Simulation summary

h-BN in P63/mmc by r²SCAN+rVV10 (remark: doubtful) → directionally averaged hole effective mass (harmonic mean) 1.005 m_e